Calculated properties

We ran GGA-PBE on GdRh3Si2 [Imma] and found that its net spin moment is 1.17 μ_B/atom. When ordered RbNa0.5Li0.5Te [P-4m2, no. 115] is calculated with r2SCAN+rVV10, the net spin moment is 0.00 μ_B/atom. We ran r2SCAN+rVV10 on HfZrBr4 [P-6m2] and found that its theoretical band-gap energy is 0.60 eV. We ran r2SCAN+U on ordered Ba0.5Ca0.5MnO3 [P31c, no. 159] and found that its density ρ is 5.27 g/cc and its E_hull (compound itself excluded from the hull) is 71 meV atom⁻¹. We ran r2SCAN+rVV10 on KAuO2 (potassium aurate) [Pmmm, no. 47] and found that its density ρ is 7.23 g/cc, its E_hull (compound itself excluded from the hull) is -124 meV atom⁻¹ and its crystal binding energy relative to isolated atoms is 3.55 eV/atom. When it is measured, the density is 7.06 g/cm³ (X-ray powder diffraction). We ran r²SCAN on TaPtSi [Pnma, no. 62] and found that its net spin moment is 0.00 μ_B/atom. When HgBr2 [C2/m] is calculated with r2SCAN+D4, the formation energy from the elements is -0.55 eV/atom. Experiment gives HgBr2 (Cmc21) a formation enthalpy of -40.8 kcal/mol (single crystal, 298 K). When K2NiF4-type Rb2MgF4 is calculated with r²SCAN, the density ρ is 3.98 g/cc and the crystal binding energy relative to isolated atoms is 4.33 eV/atom. When K2CeCu2S4 [C2/m] is calculated with HSE06, the theoretical band-gap energy is 1.29 eV. When Ba2HoWO6 [I4/mmm, no. 139] is calculated with r2SCAN+U (remark: 4f moments left out), the net spin moment is 0.00 μ_B/atom. We ran r²SCAN on BaCaGe [Pnma, no. 62] and found that its atomic volume is 33.3 A^3/atom. When antiperovskite Mn3AgN [Pm-3m, no. 221] is calculated with r²SCAN, the formation energy from the elements is -0.32 eV/atom. We ran r2SCAN+rVV10 on Ba2SeI2 [R-3m] and found that its theoretical offset of the lowest direct gap above the band gap E_g in a free-standing single layer is 0.20 eV, its ionisation energy of a free-standing layer is 7.07 eV, its work function difference ΔΦ between the two faces of a free-standing layer is 0.00 eV, its theoretical E_g(monolayer) − E_g(bulk) is 0.27 eV and its isolated-layer net areal moment density m/A is 0 μB per nm². We ran r²SCAN on Li2ZnSiO4 (lithium zinc silicate) [I-42m, no. 121] and found that its B_0 is 109 GPa. We ran LDA on Cr3Co2AsN [Fd-3m] and found that its theoretical band-gap energy is 0.00 eV. We ran DD-r2SCANH with spin-orbit coupling on K2Li4Te3 [I4/mmm, no. 139] and found that its E_g^dir − E_g (DD-r2SCANH) is 0.00 eV. We ran r2SCAN, from the optical spectrum on Pa3ZrS4 [Pm-3m, no. 221] (wavelength: 633, thickness: 10) and found that its ω_p,intra is 2.85 eV. We ran GGA-PBE on SiPN3 [Cc, no. 9] and found that its formation energy from the elements is -0.62 eV/atom. When Li2CdCl4 [Cmmm, no. 65] is calculated with r2SCAN+rVV10, the net spin moment is 0.00 μ_B/atom. We ran GGA-PBEsol on TiOF2 [P3121] and found that its atomic volume is 13.8 A^3/atom. When MgNi2GaH [P4/mmm, no. 123] is calculated with LDA, the atomic volume is 10.3 A^3/atom. When TmAgTe2 [P-421m] is calculated with r2SCAN+rVV10 (remark: 4f moments left out), the net spin moment is 0.00 μ_B/atom. We ran r²SCAN on NiPd3 [Pnma] and found that its atomic volume is 14.1 A^3/atom. We ran r2SCAN+rVV10 on La3(CN2)4Br [P2_1/m, no. 11] and found that its theoretical band-gap energy is 3.04 eV.